DFT results

orthorhombic AlBN₂ (Pmc2₁), +2% uniaxial strain along [100]
functional: DFT (PBEsol)
longest distance from Al to its first shell of neighbours: 1.892 Å
mean transverse strain: -0.327 %

CuCo2AlO4 (C2/m), -1% biaxial strain in the (001) plane
functional: DFT (PBE)
longest distance from Al to its first shell of neighbours: 1.856 Å
strain normal to the (001) plane: 0.983 %

Al2Ga2SiO8 (C2/m), +1.6% uniaxial strain along [100]
functional: DFT (PBEsol)
longest distance from Al to its first shell of neighbours: 2.017 Å
mean transverse strain: -0.387 %

monoclinic AlGaInN₃ (Cm), +2.4% biaxial strain in the (010) plane
functional: DFT (PBE)
longest distance from Al to its first shell of neighbours: 2.005 Å
strain normal to the (010) plane: -1.400 %

monoclinic SnAl₄O₈ (C2/m), -1.5% biaxial strain in the (001) plane
functional: DFT (PBEsol)
longest distance from Al to its first shell of neighbours: 2.006 Å
strain normal to the (001) plane: 0.968 %

orthorhombic ordered AlTa₀.₅Nb₀.₅O₄ (Pnc2)
functional: DFT (r2SCAN)
longest distance from Al to its first shell of neighbours: 1.926 Å

monoclinic AlSc₅N₆ (C2/m), +2% biaxial strain in the (001) plane
functional: DFT (PBE)
longest distance from Al to its first shell of neighbours: 2.219 Å
strain normal to the (001) plane: -0.811 %

orthorhombic aluminum tantalate (Cmc2₁), +0.75% biaxial strain in the (001) plane
functional: DFT (PBEsol)
longest distance from Al to its first shell of neighbours: 1.924 Å
strain normal to the (001) plane: -0.855 %

orthorhombic Al₄CuRu (Cmmm), -0.5% biaxial strain in the (100) plane
functional: DFT (r2SCAN)
longest distance from Al to its first shell of neighbours: 3.135 Å
strain normal to the (100) plane: 0.442 %

orthorhombic Al₄O₅ (Cmcm), at 7.5 GPa
functional: DFT (PBEsol)
longest distance from Al to its first shell of neighbours: 1.931 Å
change in volume: -5.193 %

orthorhombic Al₆PAs₃Sb₂ (Pmm2)
functional: DFT (LDA)
longest distance from Al to its first shell of neighbours: 2.606 Å

monoclinic Al₅Co₂Ru₃ (P2/m), +0.5% uniaxial strain along [100]
functional: DFT (PBE)
longest distance from Al to its first shell of neighbours: 3.035 Å
mean transverse strain: -0.139 %

Ga5AlN6 (Cm), +4.5% biaxial strain in the (100) plane
functional: DFT (PBE)
longest distance from Al to its first shell of neighbours: 1.981 Å
strain normal to the (100) plane: -2.370 %

orthorhombic Al₇Co₃Ti₆ (Pmm2), at 15 GPa
functional: DFT (PBE)
longest distance from Al to its first shell of neighbours: 2.831 Å
change in volume: -9.254 %

monoclinic ordered In₀.₅Ga₀.₂₅Al₀.₂₅N (Cm), +1% biaxial strain in the (001) plane
functional: DFT (PBE)
longest distance from Al to its first shell of neighbours: 1.999 Å
strain normal to the (001) plane: -0.801 %

Ga3AlP3As (Cm), +0.8% biaxial strain in the (001) plane
functional: DFT (PBE)
longest distance from Al to its first shell of neighbours: 2.467 Å
strain normal to the (001) plane: -0.701 %

monoclinic ordered In₀.₂₅Ga₀.₅Al₀.₂₅P (Pm), +1% biaxial strain in the (010) plane
functional: DFT (PBE)
longest distance from Al to its first shell of neighbours: 2.452 Å
strain normal to the (010) plane: -0.546 %

In2Al5 (C2/m), +0.5% biaxial strain in the (100) plane
functional: DFT (LDA)
longest distance from Al to its first shell of neighbours: 3.223 Å
strain normal to the (100) plane: -0.475 %

orthorhombic aluminum niobate (Pnc2), -1.5% biaxial strain in the (100) plane
functional: DFT (PBEsol)
longest distance from Al to its first shell of neighbours: 1.980 Å
strain normal to the (100) plane: 1.007 %

orthorhombic Al₂CoLa (Cmmm)
functional: DFT (PBE)
longest distance from Al to its first shell of neighbours: 2.660 Å

Ga2AlAs3 (Imm2), +1% biaxial strain in the (001) plane
functional: DFT (PBEsol)
longest distance from Al to its first shell of neighbours: 2.468 Å
strain normal to the (001) plane: -0.950 %

Pt2CoNi2Al5 (C2/m), +0.8% uniaxial strain along [010]
functional: DFT (PBEsol)
longest distance from Al to its first shell of neighbours: 3.089 Å
mean transverse strain: -0.291 %

orthorhombic AlGa₅Sb₆ (C222), -1.5% biaxial strain in the (001) plane
functional: DFT (PBE)
longest distance from Al to its first shell of neighbours: 2.682 Å
strain normal to the (001) plane: 1.250 %

rhombohedral AlInO₃ (R3m), -3% biaxial strain in the (11-20) plane
functional: DFT (PBEsol)
remark: doubtful
longest distance from Al to its first shell of neighbours: 1.888 Å

monoclinic Al₂Ga₄P₅As (Cm), +1% biaxial strain in the (001) plane
functional: DFT (PBEsol)
longest distance from Al to its first shell of neighbours: 2.436 Å
strain normal to the (001) plane: -0.763 %

orthorhombic Al₂In₄B₂Sb₃As₅ (Amm2)
functional: DFT (r2SCAN)
longest distance from Al to its first shell of neighbours: 2.619 Å

monoclinic Al₅GaInAs₇ (Cm), +2% uniaxial strain along [010]
functional: DFT (PBE)
longest distance from Al to its first shell of neighbours: 2.514 Å
mean transverse strain: -0.487 %

Ga3Al3P5As (Pmm2), +1% uniaxial strain along [100]
functional: DFT (PBE)
longest distance from Al to its first shell of neighbours: 2.464 Å
mean transverse strain: -0.236 %

orthorhombic ordered Al₀.₅In₁.₅SbBi (Fmm2), -2% uniaxial strain along [010]
functional: DFT (PBE)
longest distance from Al to its first shell of neighbours: 2.953 Å
mean transverse strain: 0.957 %

monoclinic Ga₂AlInAsBi₃ (Cm), -1% uniaxial strain along [010]
functional: DFT (PBEsol)
longest distance from Al to its first shell of neighbours: 2.837 Å
mean transverse strain: 0.321 %

monoclinic Al₂ZnNi₂Fe (Pm), +1% uniaxial strain along [001]
functional: DFT (PBE)
longest distance from Al to its first shell of neighbours: 2.972 Å
mean transverse strain: -0.294 %

ScInAl2N4 (P2/m), -1% biaxial strain in the (001) plane
functional: DFT (PBE)
longest distance from Al to its first shell of neighbours: 2.115 Å
strain normal to the (001) plane: 0.356 %